* Mg2Sc3Pd4 [P-3m1], (10-10) surface, 7.9 Å film: r2SCAN meta-GGA surface energy γ 1.36 J/m2
* ZnInAsTe(11-20) surface [R3m, No. 160], slab thickness = 4.3 Å: PET-OMat-S (machine-learned potential) surface energy γ 0.29 J/m2
* K2PtH4(100) surface [P4_2/mnm, No. 136], slab thickness = 5.6 Å: PET-MAD-S 1.6+D3(BJ) (machine-learned potential) surface energy γ 0.33 J/m2
* Mg2ZnO3(100) surface [P4/nmm, No. 129], slab thickness = 9.0 Å: HSE12s (remark: doubtful: it includes the strain energy of another functional's geometry) surface energy γ 2.19 J/m2
* Pt2Cu(001) surface [I4/mmm, No. 139], slab thickness = 5.6 Å: MEAM (force field) surface energy γ 2.09 J/m2
* La4YSe5 [I4/mmm], (110) surface, 8.9 Å film: GGA-PBEsol surface energy γ 0.55 J/m2
* SrIn2N2(11-20) surface [P6_3/mmc, No. 194], slab thickness = 5.2 Å: GGA-PBEsol surface energy γ 1.27 J/m2
* CaScAuTe3(001) surface [P2_1/m, No. 11], slab thickness = 9.6 Å: r2SCAN meta-GGA (remark: doubtful: it includes the strain energy of another functional's geometry) surface energy γ 0.19 J/m2
* PtAg8(001) surface [I4/mmm, No. 139], slab thickness = 6.0 Å: HISS (remark: doubtful: it includes the strain energy of another functional's geometry) surface energy γ 1.00 J/m2
* Ag4In(0001) surface [R-3m, No. 166], slab thickness = 11.7 Å: PET-OMat-S (machine-learned potential) surface energy γ 0.74 J/m2
* Pt5Ni4(001) surface [C2/m, No. 12], slab thickness = 7.6 Å: vdW-DF (remark: doubtful: it includes the strain energy of another functional's geometry) surface energy γ 2.05 J/m2
* MgCd4S5 [R3m], (11-20) surface, 8.2 Å film: MACE-MPA-0 (machine-learned potential) surface energy γ 0.35 J/m2
* Y5RhPd4(101) surface [P4/mmm, No. 123], slab thickness = 13.5 Å: GGA-PBEsol surface energy γ 1.54 J/m2
* V2Al3(001) surface [P4_132, No. 213], slab thickness = 8.3 Å: GGA-PBEsol surface energy γ 1.84 J/m2
* KTiS2(11-20) surface [R3m, No. 160], slab thickness = 3.5 Å: GGA-PBEsol (remark: doubtful: the cell's symmetry or starting geometry may have kept it from a lower structure) surface energy γ 0.33 J/m2
* YCuOSe(100) surface [P4/nmm, No. 129], slab thickness = 3.8 Å: r2SCAN meta-GGA surface energy γ 0.74 J/m2
* Ag7In3(100) surface [C2/m, No. 12], slab thickness = 14.6 Å: r2SCAN meta-GGA surface energy γ 0.81 J/m2
* Au8Ag3Al2(010) surface [Cmmm, No. 65], slab thickness = 7.5 Å: GGA-PBEsol surface energy γ 1.23 J/m2
* ScHfAg(010) surface [Pnma, No. 62], slab thickness = 9.5 Å: r2SCAN meta-GGA surface energy γ 1.62 J/m2
* Zn2Cr3O8(100) surface [C2/m, No. 12], slab thickness = 9.5 Å: MACE-MPA-0 (machine-learned potential) surface energy γ 0.52 J/m2
* YScAg4(100) surface [Cmmm, No. 65], slab thickness = 5.1 Å: GGA-PBEsol surface energy γ 1.12 J/m2
* indium(001) surface [P4_132, No. 213], slab thickness = 8.1 Å: GGA-PBEsol surface energy γ 0.41 J/m2; vs expt.: In (I4/mmm): mean surface energy = 0.63 J/m² (generally measured just below the melting point)
* Pb5SSe2Te2(100) surface [I4mm, No. 107], slab thickness = 9.3 Å: GAM (remark: doubtful: it includes the strain energy of another functional's geometry) surface energy γ 0.14 J/m2
* tetragonal triuranium silicide(101) surface, slab thickness = 7.3 Å: MS-B86bl (remark: doubtful: it includes the strain energy of another functional's geometry) surface energy γ 1.89 J/m2
* WCo2Ni(100) surface [I-4m2, No. 119], slab thickness = 7.1 Å: EAM (force field) surface energy γ 2.15 J/m2
* LaVO4 [P4/nbm], (100) surface, 8.6 Å film: MS-B86bl (remark: doubtful: it includes the strain energy of another functional's geometry) surface energy γ 0.25 J/m2
* rubidium ozonide(010) surface [P2_1/c, No. 14], slab thickness = 14.1 Å: GGA-PBEsol surface energy γ 0.12 J/m2
* BaSn2Ge2(100) surface [I4/mmm, No. 139], slab thickness = 9.8 Å: PET-OMat-S (machine-learned potential) surface energy γ 0.32 J/m2
* SrPt2As2(010) surface [P2_1/c, No. 14], slab thickness = 6.7 Å: PET-OMAD-S (machine-learned potential) surface energy γ 0.70 J/m2
* beta-WB [Cmcm], (100) surface, 9.5 Å film: TM (remark: doubtful: it includes the strain energy of another functional's geometry) surface energy γ 4.23 J/m2
* BaCaCdAsBi(110) surface [Cmc2_1, No. 36], slab thickness = 8.9 Å: SCAN+rVV10 (remark: doubtful: it includes the strain energy of another functional's geometry) surface energy γ 0.82 J/m2
* LaRu2Si2N [I4/mmm], (100) surface, 6.1 Å film: SCAN+rVV10 (remark: doubtful: it includes the strain energy of another functional's geometry) surface energy γ 2.29 J/m2